1. c-Si, substitutional Ta atom, charge -1, spin 1, about Td symmetry, nucleus: Si with 4 Si at 2.36 Å, 6.67 Å from the atom with the most spin, mean of 12 alike: HSE06 (remark: the isotropic part lacks core polarization) ²⁹Si A-tensor principal component of least magnitude -1.19 MHz, ²⁹Si A-tensor principal component of second-largest magnitude -1.24 MHz, ²⁹Si HF tensor principal value A_ii (largest in magnitude) -1.37 MHz